Computed values

compound, space group, system, functional, remark, result
trigonal CsK2I3, #164, -, LDA, -, V/N 42.5 Å³ per atom
orthorhombic ordered HgS0.5Se0.5, #25, -, PET-MAD-S 1.6+D3(BJ) (machine-learned potential), -, V/N 27.5 Å³ per atom
monoclinic ordered GaTa0.5Nb0.5O4, #8, -, SevenNet-l3i5+D3(BJ) (machine-learned potential), -, formation energy per atom -2.36 eV per atom
tetragonal ordered PdIn0.5Al0.5, #123, -, N12, without LO-TO splitting, highest optical phonon frequency at Γ 266 cm^-1
KLiCdO2, P3m1, -, MS-PBEl, -, mh* (harmonic average over directions) 1.052 m₀
triclinic Cu2HgBrCl2I, #1, -, r²SCAN, without LO-TO splitting, highest optical phonon frequency at Γ 239 cm^-1
gurimite (barium orthovanadate), -, +1.5% uniaxial deformation along [1-100], HSE06+BSE, -, binding energy of the first direct exciton 1.966 eV; RI at 589 nm (incl. excitons) 1.997
cubic RuZn6, #225, -, vdW-DF-cx, -, computed electronic band gap 0.00 eV
cubic ZrRhP, #216, -, HSE, -, computed electronic band gap 1.90 eV
Ti3N4, R-3m, -, GGA-PBEsol, -, wavenumber of the lowest-lying optical phonon at the Brillouin zone centre (negative if imaginary) -45.81 cm^-1
orthorhombic Ba2MgSb2, #36, -, DD-r²SCANH, -, computed electronic band gap 1.52 eV
Cd2Hg2SeTe3, R3m, -, Stillinger-Weber (force field), -, bulk modulus B0 45 GPa